1. hydroxylated monoclinic HfO2(-111), with 2.3 terminal OH and 2.3 bridging OH per nm², after adsorbing 1.5 HF per nm², 1.31 nm² cell: r2SCAN+rVV10 (remark: from a provisional projection) mean H-O ICOHP for added hydrogen bonded to 1 O -8.64 eV, mean BO(H–O) by ICOBI, added H bonded to 1 O 0.70